La5Si4 (#12) by HSE06 => computed band gap Eg 0.0 eV
SnGa5Ba5 (#187) by PBEsol => volume 30 A^3/atom
Al2NiCo3 (#8), +0.8% equibiaxial strain in (100) by PBEsol => magnetization M 0.4 μB per atom
C40 tantalum disilicide, +1.5% equibiaxial strain in (0001) by PBEsol => average DOS within approximately ±0.2 eV of the Fermi level 0.351 states/eV per atom, elastic strain energy 8.391 meV atom⁻¹, average in-plane normal stress (+ tensile, − compressive) 6.137 GPa
GaRh2Mn (#225), parallel spins by PBEsol => volume 13 A^3/atom
AgLi3I4 (#42) by PBEsol => volume 32 A^3/atom
HfZrMo4O16 (Pm), -0.8% biaxial strain in the (001) plane by HSE06 => computed direct gap Eg,dir 4.804 eV
NiAg2 (#164) by PET-OMat-S (machine-learned potential) => bulk modulus 113 GPa